crystal  space group  system  theory  ¹⁷O isotropic hyperfine coupling constant [MHz]  oxygen-17 anisotropic hyperfine constant b, defined by A∥ = a + 2b [MHz]  quadrupolar coupling constant χ of oxygen-17 [MHz]  asymmetry parameter η  ∫(ρ↑ − ρ↓) dV over the atom's Voronoi cell [electrons]  s contribution to the site's PAW-sphere spin magnetisation [electrons]
InGaZnO4  P2/m  interstitial F, Ga and Zn ordered in rows, charge +2, spin 3/2, about Cs symmetry, nucleus: O with 1 Ga at 1.90 Å and 2 Zn at 2.03 Å, with the most spin  DFT-HSE06  -17.8  -33.1  -9.21  0.22  0.623  0.011